Calculated properties

diamond (C), complex of aluminum at a substitutional site and oxygen at a substitutional site (Al$_{C}$–O$_{C}$), charge 0, spin 1/2, about Cs symmetry, nucleus: C with 4 C at 1.53 to 1.54 Å, 3.7 Å from the atom with the most spin, mean of 2 alike
functional: HSE06
principal ¹³C hyperfine value (smallest in size): 9.86 MHz
principal ¹³C hyperfine value (middle in size): 10.0 MHz
principal ¹³C hyperfine value (largest in size): 14.4 MHz
core-polarization part of the isotropic ¹³C hyperfine coupling: -0.98 MHz

4H-SiC, complex of boron incorporated on the carbon sublattice and chlorine incorporated on the carbon sublattice (B$_{C}$–Cl$_{C}$), 4H polytype, charge +1, spin 1/2, on the hexagonal site of C and the quasi-cubic site of C, about Cs symmetry, nucleus: C with 4 Si at 1.88 to 1.89 Å, 4.36 Å from the atom with the most spin, mean of 2 alike
functional: HSE06
principal ¹³C hyperfine value (smallest in size): 21.7 MHz
principal ¹³C hyperfine value (middle in size): 21.7 MHz
principal ¹³C hyperfine value (largest in size): 25.8 MHz
core-polarization part of the isotropic ¹³C hyperfine coupling: -0.89 MHz